First-principles data

At the GGA-PBE level, TaMoN2 (P6_3/mmc, No. 194) (biaxially strained by -0.75% in the (10-10) plane) shows a density of electronic states g(E) within roughly 0.2 eV on either side of the Fermi level of 0.276 states/eV per atom, a strain energy of 3.001 meV/atom and an average in-plane stress (tensile positive) of -5.920 GPa.